Ta$_{2}$V$_{2}$Si$_{4}$As$_{3}$P (space group No. 107)
functional: PET-OMat-S (machine-learned potential)
arithmetic mean of the Voigt and Reuss shear moduli: 109.8 GPa
E$_{Hill}$: 267.6 GPa
single-crystal elastic constant C11: 339.4 GPa
single-crystal elastic constant C12: 45.17 GPa
single-crystal elastic constant C13: 86.86 GPa
single-crystal elastic constant C33: 313.4 GPa

Ba2Rh2Zn (space group C2/c)
functional: PET-MAD-S 1.6 (machine-learned potential)
arithmetic mean of the Voigt and Reuss shear moduli: 17.66 GPa
E$_{Hill}$: 48.17 GPa
ΔE (vs. R$\bar{3}$m phase): 37.17 meV atom⁻¹
polycrystalline Poisson's ratio ν (Hill average): 0.364
longitudinal acoustic velocity (polycrystalline average): 3.332 km/s
isotropic aggregate V$_{S}$: 1.541 km/s

TaNbAsN (space group Cm)
functional: PET-MAD-S 1.6 (machine-learned potential)
arithmetic mean of the Voigt and Reuss shear moduli: 142.9 GPa
E$_{Hill}$: 351.3 GPa
polycrystalline Poisson's ratio ν (Hill average): 0.229
longitudinal acoustic velocity (polycrystalline average): 6.142 km/s
isotropic aggregate V$_{S}$: 3.641 km/s
Debye temperature Θ$_{D}$ from the average sound velocity: 498.5 K

La$_{2}$ZrSn$_{2}$ (space group No. 71)
functional: SevenNet-l3i5 (machine-learned potential)
arithmetic mean of the Voigt and Reuss shear moduli: 23.20 GPa
E$_{Hill}$: 60.71 GPa
polycrystalline Poisson's ratio ν (Hill average): 0.308
longitudinal acoustic velocity (polycrystalline average): 3.588 km/s
isotropic aggregate V$_{S}$: 1.889 km/s
Debye temperature Θ$_{D}$ from the average sound velocity: 200.2 K

Cu$_{2}$GaFeO$_{4}$ (space group No. 187)
functional: MACE-MPA-0 (machine-learned potential)
arithmetic mean of the Voigt and Reuss shear moduli: 52.84 GPa
E$_{Hill}$: 140.0 GPa
single-crystal elastic constant C11: 191.5 GPa
single-crystal elastic constant C12: 72.08 GPa
single-crystal elastic constant C13: 85.15 GPa
single-crystal elastic constant C33: 402.9 GPa

RbAlBiH (space group No. 160)
functional: PET-OMAD-S (machine-learned potential)
arithmetic mean of the Voigt and Reuss shear moduli: 12.40 GPa
E$_{Hill}$: 31.50 GPa
single-crystal elastic constant C11: 49.68 GPa
single-crystal elastic constant C12: 22.78 GPa
single-crystal elastic constant C13: 7.44 GPa
single-crystal elastic constant C33: 37.37 GPa

Cs$_{2}$SeI$_{6}$ (space group No. 225)
functional: DFT (PBEsol)
arithmetic mean of the Voigt and Reuss shear moduli: 6.30 GPa
E$_{Hill}$: 16.17 GPa
single-crystal elastic constant C11: 17.87 GPa
single-crystal elastic constant C12: 9.66 GPa
single-crystal elastic constant C44: 8.40 GPa

Cs$_{2}$SnBr$_{4}$I$_{2}$ (space group No. 139)
functional: BEEF-vdW
arithmetic mean of the Voigt and Reuss shear moduli: 4.54 GPa
E$_{Hill}$: 11.68 GPa
single-crystal elastic constant C11: 15.79 GPa
single-crystal elastic constant C12: 4.57 GPa
single-crystal elastic constant C13: 7.31 GPa